Computed values

[r2SCAN+rVV10] SnInNb4Hf4 in No. 65: enthalpy of formation = -0.19 eV per atom
[MACE-MPA-0 (machine-learned potential)] Ga4GeSb2Te in No. 121: enthalpy of formation = -0.17 eV per atom
[PET-OMAD-S (machine-learned potential)] GaIn2Ru6Nb3 in No. 71: enthalpy of formation = -0.32 eV per atom
[DFT (PBEsol)] CaSrI2Br2 in No. 2: enthalpy of formation = -2.03 eV per atom
[DFT-LDA] NbSc2B6 in No. 191: enthalpy of formation = -0.99 eV per atom
[BEEF-vdW] Li3NaCl3Br in No. 221: enthalpy of formation = -1.87 eV per atom
[r2SCAN-L] Co6N in P-31m: enthalpy of formation = 0.08 eV per atom
[r2SCAN meta-GGA] AuMnSc2C in No. 123 (remark: not the ground state): enthalpy of formation = -0.68 eV per atom
[r2SCAN+rVV10] Ba2SbAsO6 in Fm-3m: enthalpy of formation = -2.18 eV per atom
[DFT-LDA] Pb2SrSe3 in No. 164 (remark: doubtful: it includes the strain energy of another functional's geometry): enthalpy of formation = -1.02 eV per atom
[PET-OMAD-S (machine-learned potential)] ordered Hf1.5Zr0.5Sn in No. 115: enthalpy of formation = -0.40 eV per atom
[SCAN] SnGe2SiO8 in No. 10 (remark: doubtful: it includes the strain energy of another functional's geometry): enthalpy of formation = -2.07 eV per atom
[PET-OMat-S (machine-learned potential)] VNiSi in P63/mmc: enthalpy of formation = -0.49 eV per atom
[HSE06 hybrid DFT] AlCuSeS in No. 8: enthalpy of formation = -0.75 eV per atom
[TM] In2Nb in No. 123: enthalpy of formation = -0.06 eV per atom
[HSE06 hybrid DFT] SnZnNa2S4 in No. 121: enthalpy of formation = -0.91 eV per atom